{"compound": "rhombohedral BiRuF6", "space_group": "R-3", "method": "DFT-r2SCAN", "m_e* (DOS) [m_e]": 27, "N_c at room temperature [cm^-3]": 3.5e+21, "energy separation to the next conduction band of the same spin [eV]": 0.98, "hole mass [m_e]": 26, "hole DOS effective mass [m_e]": 20, "effective density of states in the valence band at room temperature [cm^-3]": 2.2e+21}
{"compound": "triclinic KAlBr6", "space_group": "P1", "method": "r2SCAN+rVV10", "m_e* (DOS) [m_e]": 8.1, "N_c at room temperature [cm^-3]": 5.8e+20, "splitting between the lowest and second-lowest conduction bands [eV]": 2.65, "hole mass [m_e]": 6.3, "hole DOS effective mass [m_e]": 9.3, "effective density of states in the valence band at room temperature [cm^-3]": 7.1e+20}
{"compound": "TiSiTe6", "space_group": "C2/m", "method": "r2SCAN+rVV10", "m_e* (DOS) [m_e]": 1.3, "N_c at room temperature [cm^-3]": 3.8e+19, "splitting between the lowest and second-lowest conduction bands [eV]": 0.21, "hole mass [m_e]": 0.34, "hole DOS effective mass [m_e]": 1.3, "effective density of states in the valence band at room temperature [cm^-3]": 3.8e+19}
{"compound": "tetragonal CaCuN", "space_group": "P42/mmc", "method": "DFT-r2SCAN", "m_e* (DOS) [m_e]": 0.32, "N_c at room temperature [cm^-3]": 4.6e+18, "splitting between the lowest and second-lowest conduction bands [eV]": 0.00, "hole mass [m_e]": 1.5, "hole DOS effective mass [m_e]": 7.4, "effective density of states in the valence band at room temperature [cm^-3]": 5.1e+20}
{"compound": "cubic Li3AlN2", "space_group": "Ia-3", "method": "DFT-r2SCAN", "m_e* (DOS) [m_e]": 0.74, "N_c at room temperature [cm^-3]": 1.6e+19, "splitting between the lowest and second-lowest conduction bands [eV]": 0.00, "hole mass [m_e]": 1.8, "hole DOS effective mass [m_e]": 10, "effective density of states in the valence band at room temperature [cm^-3]": 8.3e+20}
{"compound": "monoclinic C6H3F3", "space_group": "C2/c", "method": "r2SCAN+rVV10", "m_e* (DOS) [m_e]": 6.9, "N_c at room temperature [cm^-3]": 4.5e+20, "splitting between the lowest and second-lowest conduction bands [eV]": 0.00, "hole mass [m_e]": 6.4, "hole DOS effective mass [m_e]": 12, "effective density of states in the valence band at room temperature [cm^-3]": 9.9e+20}
{"compound": "rhombohedral AlTe", "space_group": "R-3m", "method": "r2SCAN+rVV10", "m_e* (DOS) [m_e]": 1.4, "N_c at room temperature [cm^-3]": 4.1e+19, "splitting between the lowest and second-lowest conduction bands [eV]": 0.44, "hole mass [m_e]": 0.40, "hole DOS effective mass [m_e]": 0.66, "effective density of states in the valence band at room temperature [cm^-3]": 1.3e+19}
{"compound": "triclinic C15H14O2S", "space_group": "P-1", "method": "r2SCAN+rVV10", "m_e* (DOS) [m_e]": 7.7, "N_c at room temperature [cm^-3]": 5.4e+20, "splitting between the lowest and second-lowest conduction bands [eV]": 0.20, "hole mass [m_e]": 7.5, "hole DOS effective mass [m_e]": 8.9, "effective density of states in the valence band at room temperature [cm^-3]": 6.6e+20}
{"compound": "orthorhombic LiTl2SnBr5", "space_group": "Cmc21", "method": "r2SCAN+rVV10", "m_e* (DOS) [m_e]": 0.53, "N_c at room temperature [cm^-3]": 9.6e+18, "splitting between the lowest and second-lowest conduction bands [eV]": 0.47, "hole mass [m_e]": 1.1, "hole DOS effective mass [m_e]": 1.3, "effective density of states in the valence band at room temperature [cm^-3]": 3.6e+19}
{"compound": "monoclinic Ca6Se5", "space_group": "C2/m", "method": "r2SCAN+rVV10", "m_e* (DOS) [m_e]": 1.3, "N_c at room temperature [cm^-3]": 3.9e+19, "splitting between the lowest and second-lowest conduction bands [eV]": 0.45, "hole mass [m_e]": 3.3, "hole DOS effective mass [m_e]": 7.9, "effective density of states in the valence band at room temperature [cm^-3]": 5.6e+20}
{"compound": "K4Tl3ScO8", "space_group": "R-3m", "method": "DFT-r2SCAN", "m_e* (DOS) [m_e]": 0.35, "N_c at room temperature [cm^-3]": 5.2e+18, "splitting between the lowest and second-lowest conduction bands [eV]": 1.92, "hole mass [m_e]": 2.0, "hole DOS effective mass [m_e]": 2.0, "effective density of states in the valence band at room temperature [cm^-3]": 7.4e+19}
{"compound": "monoclinic K2Co(CO3)2·4H2O", "space_group": "P21/c", "method": "r2SCAN+U+rVV10", "m_e* (DOS) [m_e]": 19, "N_c at room temperature [cm^-3]": 2.1e+21, "energy separation to the next conduction band of the same spin [eV]": 0.00, "separation between E_c↑ and E_c↓ [eV]": 1.01, "hole mass [m_e]": 22, "hole DOS effective mass [m_e]": 12}